Calculations on the (110) surface of UCu4Ag (F-43m) (ending in UCu2Ag over 2 Cu) with r²SCAN yield an electron work function of 3.0 eV.
Calculations on the (001) surface plane of monoclinic Fe2Co3Ni2 intermetallic (C2/m, monoclinic) (top layer a half-occupied layer of Co, then Fe) with r²SCAN yield an E_surf of 2.7 J/m².
With r²SCAN, we obtain for a NaCl-type DySe(110) slab (top layer a half-occupied layer of DySe, then DySe) a change in distance of the outermost Dy atoms from the slab midplane on relaxation of -0.38 Å and a change in distance of the outermost Se atoms from the slab midplane on relaxation of 0.15 Å.
Calculations on the Ce–Mg exchange defect in cubic cerium magnesium arsenide (Ce6Mg23As) (Fm-3m, cubic) (charge: 0) with r²SCAN yield a site-exchange energy for two neighboring atoms of 1.79 eV.
Calculations on TaMoC (P4/nmm) with r²SCAN yield a formation enthalpy of -0.5 eV/atom.
Calculations on a dilute Si solute in YZnSn2 (P4/nmm) with r²SCAN (remark: it replaces Sn) yield a dissolution energy at saturation of 0.29 eV and a volume change of the host lattice of -8.9 Å³ per solute atom.
Calculations on a triclinic BaSb2F12(-111) slab (P-1, triclinic) (top layer F, then a half-occupied layer of F, F, Sb, F, 2 F and Ba, from the bulk band edges) with HSE06 yield a CBM depth below vacuum of 4.6 eV.
Calculations on a cubic Hf4CN3(110) slab (Pm-3m, cubic) (top layer a half-occupied layer of Hf2N2, then Hf2CN) with r²SCAN yield an E_surf of 2.5 J/m².
With r2SCAN+rVV10 with HSE06 band edges, we obtain for I incorporated on the Se sublattice (I_{Se}) in triclinic Rb3GePSe7 (P-1, triclinic) (Wyckoff position 2i (0.47, 0.48, 0.7), at the chemical potential limit that most favours the defect) a ΔEf(q = +1) with the Fermi energy at the VBM of 0.33 eV, a ΔEf(q = 0) with the Fermi energy at the VBM of 1.36 eV and a ΔEf(q = -1) with the Fermi energy at the VBM of 2.69 eV.
With HSE06, we obtain for a H interstitial (H_{i}) in tetragonal cadmium arsenide (CdAs2) (I4_122, tetragonal) a (+/0) donor level above the valence band of 0.93 eV and a (+/0) donor level below the conduction band of 0.00 eV.
Calculations on S on O's site next to interstitial Cu in monoclinic HfO2 (P21/c) with HSE06 (remark: a level of S_O–Cu_i may be missing) yield a spin magnetic moment in the +4 charge state of 1 Bohr magnetons, a spin magnetic moment in the +2 charge state of 1 Bohr magnetons, a spin magnetic moment in the +1 charge state of 0 Bohr magnetons and a spin magnetic moment in the -1 charge state of 0 Bohr magnetons.
Calculations on a H interstitial (H_{i}) in monoclinic TeSeO4 (Cc, monoclinic) (under the most favorable growth conditions for the defect) with r2SCAN with HSE06 band edges yield a ΔHf (EF = E_VBM + Eg/2) of 0.86 eV.
With r²SCAN, we obtain for HgCd4O5 (I4/m) a formation enthalpy of -1.1 eV/atom.
With r2SCAN with HSE06 band edges, we obtain for Al incorporated on the B sublattice (Al_{B}) in rhombohedral CoBO3 (R-3c, rhombohedral) (Δμ from equilibrium with the host's decomposition products) a ΔEf(q = +2) with the Fermi energy at the VBM of 0.91 eV, a ΔEf(q = +1) with the Fermi energy at the VBM of 0.46 eV, a ΔEf(q = 0) with the Fermi energy at the VBM of 1.82 eV and a ΔEf(q = -1) with the Fermi energy at the VBM of 3.87 eV.
Calculations on the (111) surface plane of orthorhombic copper manganese vanadium oxide (CuMnVO4) (Cmcm, orthorhombic) (top layer a half-occupied layer of Mn, then O) with r2SCAN+U yield a change in distance of the outermost Mn atoms from the slab midplane on relaxation of -0.73 Å.
Calculations on Sb incorporated on the Te sublattice (Sb_{Te}) in rhombohedral MoTeO6 (R-3, rhombohedral) with r2SCAN with HSE06 band edges yield an unpaired electron count at charge +2 of 1, an unpaired electron count at charge +1 of 0.00 and an unpaired electron count at charge -1 of 0.00.